First-principles data

Formula & Space group & Method & Density [g/cm3] & Energy above the convex hull of competing phases [meV/atom] & Atomization energy per atom [eV atom⁻¹] \\
\hline
CdAlSbS & Pca2_1 & r²SCAN+rVV10 & 4.56 & 46 & 3.28 \\